Simulation summary

amorphous Ga-Zn mixed oxide with a molar Ga-to-Zn ratio of 5:1, O atom (bonded to 3 Ga at 1.87 to 1.91 Å), defect-free, melt-quenched sample 4 / r2SCAN meta-GGA (remark: such values missed their lab check; a learned potential made the glass) / quadrupole coupling C_Q of ¹⁷O 5.66 MHz / field-gradient asymmetry η 0.38
amorphous oxide with a metal composition of In:Ga:Zn = 4:1:1, O atom (bonded to 4 In; 3.42 Å from the defect) at an O vacancy with one H 3.5 Å away (charge -1; as H on metal; the missing O was bonded to 2 In and 1 Ga; the metals nearest to the vacant site are In at 1.7 Å, In at 1.8 Å, In at 2.1 Å, In at 3.0 Å and In at 3.6 Å) / r2SCAN meta-GGA (remark: such values missed their lab check; a learned potential made the glass; it may ionize in a larger cell; metals trap two of the electrons, and in HSE06 such forms are almost never as stable as charge +1; the sign means little, as η is near 1) / quadrupole coupling C_Q of ¹⁷O 2.93 MHz / field-gradient asymmetry η 0.92